First-principles data

A Ga atom (bonded to 4 O; 3.48 Å from the defect) at interstitial H (charge -1; as a hydroxyl; nearest metals Zn at 2.4 Å, In at 2.6 Å, In at 2.6 Å, In at 2.9 Å and Zn at 3.2 Å) in low-density amorphous InGaZnO4 (4.75 g/cm³) was studied in r²SCAN (remark: such values missed their lab check; a learned potential made the glass; it may ionize in a larger cell; metals trap two of the electrons, and in HSE06 such forms are almost never as stable as charge +1), where its nuclear quadrupole coupling constant C_Q of ⁷¹Ga equals 7.4 MHz and its EFG asymmetry parameter η equals 0.72.
SiMe3Cl adsorbed on α-cristobalite SiO2(101) with 4.9 single silanols per nm² (intact molecule, surface coverage 0.61 nm^-2) was studied in HSE06-D3//r²SCAN+rVV10 (remark: the same calculation in r2SCAN+rVV10 missed its lab check), where its adsorption energy, defined as E(adsorbate/surface) − E(surface) − E(free adsorbate) equals -0.66 eV.